Calculated properties

crystal, symmetry, case, method, result
Ti₂SnO₆, P3̄1m, -, r2SCAN+U+rVV10, volume 10.7 Å³ per atom
Ti3Zn2N, P4132, (221) surface, RPBE, adsorption energy of whole N2 in RPBE -2.28 eV